Relaxed structures from a DFT study of these cases:
- Rh in place of one Ta atom 0.8 Å below the Si-terminated TaSi2(10-12) surface
- Rh in place of one Ta atom 1.2 Å below the Si-terminated TaSi2(10-12) surface
- Rh in place of one Ta atom 3.3 Å below the Si-terminated TaSi2(10-12) surface
- Rh in place of one Ta atom 4.2 Å below the Si-terminated TaSi2(10-12) surface

They can include metastable forms, forms that only their symmetry keeps from distorting, and reference structures, such as a clean host or a free molecule. Many lattices were held, and may come from another functional. Learned potentials proposed many of the starting structures, and made any amorphous part.

A slab (1 Rh, 52 Si and 23 Ta atoms), relaxed in rev-vdW-DF2 with the first 24 atoms held:
76
Lattice="9.6002 0 0 0 10.607 0 0 0 23.9" pbc="T T F"
Si 1.147 6.573 5.538
Si 5.947 6.573 5.538
Si 3.547 10.157 5.5
Si 8.347 10.157 5.5
Si 2.4 2.47 5.988
Si 7.2 2.47 5.988
Si 3.654 5.536 6.361
Si 8.454 5.536 6.361
Ta 1.2 9.047 6.38
Ta 6 9.047 6.38
Ta 0 1.433 6.81
Ta 4.8 1.433 6.81
Ta 1.2 4.425 7.24
Ta 6 4.425 7.24
Si 3.654 7.937 7.259
Si 8.454 7.937 7.259
Si 2.4 0.395 7.632
Si 7.2 0.395 7.632
Si 3.547 3.315 8.12
Si 8.347 3.315 8.12
Si 1.147 6.899 8.082
Si 5.947 6.899 8.082
Si 0 9.819 8.569
Si 4.8 9.819 8.569
Si 1.256 2.262 8.93
Si 6.052 2.261 8.928
Ta 3.595 5.787 8.978
Ta 8.4 5.787 8.987
Ta 2.392 8.77 9.417
Ta 7.187 8.774 9.411
Ta 3.592 1.158 9.831
Ta 8.393 1.156 9.831
Si 1.256 4.669 9.814
Si 6.041 4.664 9.822
Si 0.003 7.758 10.227
Si 4.79 7.758 10.22
Si 1.138 0.047 10.716
Si 5.924 0.052 10.717
Si 3.55 3.646 10.677
Si 8.348 3.646 10.69
Si 2.379 6.595 11.145
Si 7.154 6.564 11.142
Ta 6.003 2.535 11.546
Ta 1.193 2.538 11.557
Si 3.635 9.635 11.57
Si 8.435 9.641 11.554
Ta 0.009 5.576 11.905
Ta 4.795 5.552 11.964
Si 3.66 1.435 12.434
Si 8.455 1.426 12.432
Ta 5.978 8.51 12.429
Ta 1.14 8.508 12.491
Si 2.381 4.499 12.773
Si 7.169 4.511 12.781
Si 8.279 7.418 13.216
Si 1.155 0.41 13.285
Si 5.947 0.374 13.317
Si 3.502 7.411 13.315
Si 4.805 3.274 13.807
Si 9.576 3.291 13.804
Ta 8.347 9.875 14.124
Si 1.268 6.369 14.187
Si 5.964 6.426 14.24
Ta 3.563 9.884 14.151
Ta 2.373 2.342 14.484
Ta 7.195 2.291 14.511
Rh 8.436 5.302 14.652
Ta 3.61 5.241 14.913
Si 6.004 9.013 15.11
Si 1.176 9.287 15.179
Si 4.898 1.208 15.374
Si 0.053 1.264 15.36
Si 9.09 7.586 15.531
Si 6.066 4.339 15.672
Si 1.171 4.389 15.689
Si 4.043 7.676 15.705

A slab (1 Rh, 52 Si and 23 Ta atoms), relaxed in rev-vdW-DF2 with the first 24 atoms held:
76
Lattice="9.6002 0 0 0 10.607 0 0 0 23.9" pbc="T T F"
Si 1.147 6.573 5.538
Si 5.947 6.573 5.538
Si 3.547 10.157 5.5
Si 8.347 10.157 5.5
Si 2.4 2.47 5.988
Si 7.2 2.47 5.988
Si 3.654 5.536 6.361
Si 8.454 5.536 6.361
Ta 1.2 9.047 6.38
Ta 6 9.047 6.38
Ta 0 1.433 6.81
Ta 4.8 1.433 6.81
Ta 1.2 4.425 7.24
Ta 6 4.425 7.24
Si 3.654 7.937 7.259
Si 8.454 7.937 7.259
Si 2.4 0.395 7.632
Si 7.2 0.395 7.632
Si 3.547 3.315 8.12
Si 8.347 3.315 8.12
Si 1.147 6.899 8.082
Si 5.947 6.899 8.082
Si 0 9.819 8.569
Si 4.8 9.819 8.569
Si 1.256 2.262 8.929
Si 6.052 2.261 8.928
Ta 3.595 5.788 8.979
Ta 8.4 5.787 8.988
Ta 2.392 8.77 9.417
Ta 7.187 8.775 9.411
Ta 3.592 1.158 9.831
Ta 8.393 1.155 9.831
Si 1.257 4.669 9.814
Si 6.041 4.665 9.823
Si 0.004 7.759 10.231
Si 4.79 7.758 10.221
Si 1.138 0.046 10.715
Si 5.923 0.051 10.717
Si 3.551 3.646 10.676
Si 8.348 3.646 10.688
Si 2.377 6.597 11.146
Si 7.154 6.566 11.142
Ta 6.004 2.536 11.547
Ta 1.194 2.538 11.554
Si 3.634 9.634 11.571
Si 8.434 9.639 11.555
Ta 0.007 5.574 11.904
Ta 4.794 5.552 11.964
Si 3.661 1.434 12.434
Si 8.455 1.427 12.432
Ta 5.977 8.51 12.432
Ta 1.137 8.508 12.501
Si 2.383 4.496 12.772
Si 7.168 4.512 12.779
Si 8.274 7.413 13.224
Si 1.151 0.418 13.273
Si 5.948 0.377 13.312
Si 3.498 7.412 13.322
Si 4.804 3.274 13.807
Si 9.575 3.292 13.798
Ta 8.345 9.875 14.123
Si 1.269 6.359 14.181
Si 5.965 6.423 14.238
Ta 3.564 9.888 14.15
Ta 2.371 2.34 14.483
Ta 7.195 2.294 14.51
Rh 8.435 5.294 14.651
Ta 3.61 5.239 14.912
Si 6 9.035 15.119
Si 1.177 9.357 15.196
Si 4.908 1.201 15.378
Si 0.05 1.268 15.364
Si 9.143 7.6 15.512
Si 6.067 4.341 15.671
Si 1.165 4.387 15.685
Si 4.063 7.676 15.707

A slab (1 Rh, 52 Si and 23 Ta atoms), relaxed in rev-vdW-DF2 with the first 24 atoms held:
76
Lattice="9.6002 0 0 0 10.607 0 0 0 23.9" pbc="T T F"
Si 1.147 6.573 5.538
Si 5.947 6.573 5.538
Si 3.547 10.157 5.5
Si 8.347 10.157 5.5
Si 2.4 2.47 5.988
Si 7.2 2.47 5.988
Si 3.654 5.536 6.361
Si 8.454 5.536 6.361
Ta 1.2 9.047 6.38
Ta 6 9.047 6.38
Ta 0 1.433 6.81
Ta 4.8 1.433 6.81
Ta 1.2 4.425 7.24
Ta 6 4.425 7.24
Si 3.654 7.937 7.259
Si 8.454 7.937 7.259
Si 2.4 0.395 7.632
Si 7.2 0.395 7.632
Si 3.547 3.315 8.12
Si 8.347 3.315 8.12
Si 1.147 6.899 8.082
Si 5.947 6.899 8.082
Si 0 9.819 8.569
Si 4.8 9.819 8.569
Si 1.252 2.264 8.938
Si 6.051 2.263 8.91
Ta 3.583 5.791 8.98
Ta 8.389 5.786 8.975
Ta 2.39 8.768 9.414
Ta 7.193 8.768 9.418
Ta 3.605 1.168 9.832
Ta 8.387 1.153 9.846
Si 1.236 4.677 9.826
Si 6.033 4.675 9.816
Si 9.597 7.745 10.225
Si 4.797 7.752 10.216
Si 1.135 0.059 10.707
Si 5.945 0.051 10.718
Si 8.343 3.636 10.704
Si 3.524 3.656 10.687
Si 2.375 6.566 11.157
Si 7.19 6.563 11.159
Ta 5.96 2.547 11.477
Ta 1.171 2.55 11.574
Si 3.664 9.631 11.561
Si 8.455 9.615 11.572
Ta 0.006 5.544 11.98
Ta 4.807 5.549 11.967
Si 3.668 1.433 12.43
Ta 1.199 8.523 12.412
Ta 5.987 8.509 12.404
Si 8.473 1.403 12.466
Si 2.376 4.508 12.815
Si 7.189 4.505 12.782
Si 1.187 0.38 13.266
Si 5.983 0.36 13.309
Si 3.537 7.426 13.273
Si 8.341 7.41 13.311
Si 4.807 3.313 13.726
Si 9.572 3.233 13.85
Ta 3.595 9.899 14.149
Rh 7.065 2.335 14.226
Ta 8.424 9.883 14.164
Si 1.209 6.419 14.305
Si 6.009 6.426 14.273
Ta 2.422 2.295 14.508
Ta 3.653 5.242 14.913
Ta 8.424 5.253 14.929
Si 6.043 8.963 15.042
Si 1.228 8.954 15.063
Si 4.917 1.351 15.311
Si 0.359 0.966 15.459
Si 1.203 4.352 15.733
Si 6.063 4.362 15.715
Si 3.914 7.686 15.669
Si 8.85 7.655 15.709

A slab (1 Rh, 52 Si and 23 Ta atoms), relaxed in rev-vdW-DF2 with the first 24 atoms held:
76
Lattice="9.6002 0 0 0 10.607 0 0 0 23.9" pbc="T T F"
Si 1.147 6.573 5.538
Si 5.947 6.573 5.538
Si 3.547 10.157 5.5
Si 8.347 10.157 5.5
Si 2.4 2.47 5.988
Si 7.2 2.47 5.988
Si 3.654 5.536 6.361
Si 8.454 5.536 6.361
Ta 1.2 9.047 6.38
Ta 6 9.047 6.38
Ta 0 1.433 6.81
Ta 4.8 1.433 6.81
Ta 1.2 4.425 7.24
Ta 6 4.425 7.24
Si 3.654 7.937 7.259
Si 8.454 7.937 7.259
Si 2.4 0.395 7.632
Si 7.2 0.395 7.632
Si 3.547 3.315 8.12
Si 8.347 3.315 8.12
Si 1.147 6.899 8.082
Si 5.947 6.899 8.082
Si 0 9.819 8.569
Si 4.8 9.819 8.569
Si 1.253 2.26 8.933
Si 6.05 2.266 8.932
Ta 3.589 5.781 8.976
Ta 8.374 5.788 8.989
Ta 2.399 8.759 9.428
Ta 7.184 8.788 9.369
Ta 3.594 1.155 9.838
Ta 8.394 1.159 9.83
Si 1.234 4.666 9.83
Si 6.033 4.656 9.826
Si 4.815 7.751 10.196
Si 9.567 7.758 10.214
Si 1.132 0.057 10.722
Si 5.953 0.063 10.699
Si 3.536 3.648 10.692
Si 8.341 3.651 10.689
Si 2.385 6.56 11.153
Si 7.12 6.582 11.163
Ta 1.196 2.537 11.55
Si 3.626 9.64 11.547
Si 8.466 9.655 11.539
Ta 6.004 2.518 11.564
Ta 4.787 5.52 11.989
Ta 9.558 5.587 11.966
Rh 5.969 8.598 12.219
Si 3.667 1.42 12.438
Si 8.46 1.442 12.428
Ta 1.168 8.509 12.398
Si 2.357 4.497 12.797
Si 7.18 4.514 12.78
Si 1.18 0.345 13.345
Si 3.448 7.365 13.301
Si 8.306 7.421 13.289
Si 5.961 0.309 13.401
Si 4.795 3.28 13.792
Si 9.597 3.259 13.82
Ta 3.587 9.849 14.117
Ta 8.387 9.859 14.138
Si 1.167 6.439 14.307
Si 5.965 6.326 14.387
Ta 2.399 2.285 14.498
Ta 7.188 2.3 14.496
Si 6.035 8.779 14.786
Ta 3.591 5.238 14.926
Ta 8.383 5.24 14.909
Si 1.187 8.871 15.058
Si 0.051 1.23 15.337
Si 4.834 1.332 15.342
Si 1.167 4.353 15.697
Si 3.923 7.7 15.67
Si 8.698 7.681 15.704
Si 5.953 4.283 15.755

A slab (1 Rh, 52 Si and 23 Ta atoms), relaxed in rev-vdW-DF2 with the first 24 atoms held:
76
Lattice="9.6002 0 0 0 10.607 0 0 0 23.9" pbc="T T F"
Si 1.147 6.573 5.538
Si 5.947 6.573 5.538
Si 3.547 10.157 5.5
Si 8.347 10.157 5.5
Si 2.4 2.47 5.988
Si 7.2 2.47 5.988
Si 3.654 5.536 6.361
Si 8.454 5.536 6.361
Ta 1.2 9.047 6.38
Ta 6 9.047 6.38
Ta 0 1.433 6.81
Ta 4.8 1.433 6.81
Ta 1.2 4.425 7.24
Ta 6 4.425 7.24
Si 3.654 7.937 7.259
Si 8.454 7.937 7.259
Si 2.4 0.395 7.632
Si 7.2 0.395 7.632
Si 3.547 3.315 8.12
Si 8.347 3.315 8.12
Si 1.147 6.899 8.082
Si 5.947 6.899 8.082
Si 0 9.819 8.569
Si 4.8 9.819 8.569
Si 1.252 2.262 8.927
Si 6.078 2.255 8.925
Ta 3.587 5.79 8.974
Ta 8.387 5.78 8.981
Ta 2.389 8.779 9.409
Ta 7.183 8.782 9.406
Ta 3.59 1.167 9.832
Ta 8.41 1.171 9.816
Si 1.245 4.673 9.821
Si 6.033 4.716 9.816
Si 4.789 7.766 10.204
Si 9.586 7.762 10.204
Si 1.146 0.069 10.71
Si 5.935 0.11 10.733
Si 8.363 3.635 10.673
Si 3.525 3.679 10.67
Si 2.372 6.585 11.144
Si 7.185 6.582 11.14
Ta 1.213 2.552 11.549
Rh 5.978 2.603 11.504
Si 3.655 9.64 11.543
Si 8.442 9.65 11.543
Ta 9.579 5.542 11.965
Ta 4.806 5.602 11.956
Si 3.648 1.433 12.403
Ta 1.173 8.524 12.392
Ta 5.98 8.548 12.38
Si 8.536 1.412 12.45
Si 2.397 4.532 12.768
Si 7.147 4.513 12.753
Si 1.184 0.365 13.344
Si 3.512 7.423 13.27
Si 8.322 7.418 13.261
Si 5.999 0.287 13.469
Si 0.013 3.299 13.779
Si 4.841 3.3 13.75
Ta 3.589 9.888 14.105
Ta 8.406 9.871 14.123
Si 1.194 6.447 14.283
Si 6.001 6.446 14.28
Ta 2.432 2.341 14.451
Ta 7.217 2.313 14.496
Ta 3.62 5.264 14.896
Ta 8.405 5.253 14.893
Si 1.222 8.909 15.04
Si 6.045 8.865 15.06
Si 0.064 1.317 15.335
Si 4.837 1.356 15.323
Si 5.976 4.343 15.668
Si 1.198 4.371 15.688
Si 3.908 7.703 15.667
Si 8.718 7.677 15.659
